DFT results

| formula | space group | system | method | result |
|---|---|---|---|---|
| Cr6CoRh | Pm-3 | 1 + 1 superlattice | r2SCAN meta-GGA | formation energy 0.3 eV/atom |
| Hf2ZrN | Cmmm | - | DFT (PBEsol) | density of states within about 0.4 eV of the Fermi level 0.530 states/eV per atom |
| ScHBr$_2$ | P6$_3$/mmc, no. 194 | - | r²SCAN+D3(BJ) | hole mass (harmonic mean over directions) 1.467 m_e |
| Cu$_3$AsSe$_2$S$_2$ | P$\bar{4}$2m, no. 111 | superlattice, 2/2 stacking | optB88-vdW | calculated band gap 0.0 eV |